| formula | space group | method | result |
|---|---|---|---|
| monoclinic Ti₃Nb₂V₂ | C2/m, no. 12 | HSE | V/N 16 A^3/atom |
| orthorhombic SrYMg₄Ir₂ | Amm2, no. 38 | MACE-MPA-0 (machine-learned potential) | lowest optical phonon frequency at Γ (imaginary shown as negative) 56.49 cm-1 |